First-principles data

HSE06 on r²SCAN geometries gives an H atom (neighbours Zn at 1.59 Å (which has 4 O), In at 2.15 Å (4 O); nearest O at 2.61 and 2.62 Å) at interstitial H (charge -1; as H on metal; nearest metals Zn at 1.6 Å, In at 2.1 Å, Zn at 2.8 Å, In at 3.0 Å and Ga at 3.3 Å) in non-crystalline InGaZnO4 (remark: such values missed their lab check, which had only other elements; a learned potential made the glass; usually not the lowest form at this charge) a quadrupolar coupling C_Q(²H) of 0.067 MHz and a ηQ of 0.18.

r²SCAN+rVV10 gives the etch step (*O)2SiF2 + HCl(g) + NH3(g) → (*O)SiClF2 + *OH + NH3(g) (HCl breaking the Si-O back bond, with NH3 as the proton's relay) on hydroxylated (0001) surface of α-quartz SiO2 with 9.7 geminal Si-OH groups per nm² (in-plane cell area of 1.44 nm²) (remark: the saddle covers only a later part of the step) a calculated E_gap (thin slab, incl. surface states, TS) of 6.12 eV.